TiPN$_{3}$ (C2/c), temperature: 300, grain: 20 / Boltzmann equation in PET-MAD, on a structure that the potential relaxed and DFT didn't / share of the lattice thermal conductivity that is tunnelling between modes at 300 K by the Boltzmann equation in a learned potential 3 % / share of the heat-carrying phonons' scattering that is by four-phonon collisions at 300 K by the Boltzmann equation in a learned potential 3 % / free path beyond which half of the heat is carried at 300 K by the Boltzmann equation in a learned potential 91.5 nm / mean lattice thermal conductivity in grains of 20 nm at 300 K by the Boltzmann equation in a learned potential 5.05 W/(m K)